DFT results

At the PBEsol level, P on Si's site near Si on V's site in vanadium silicide (VSi$_{2}$) in P6$_{2}$22 (remark: not checked against measurements) shows a formation energy relative to that of off-center P on V's site of -0.32 eV.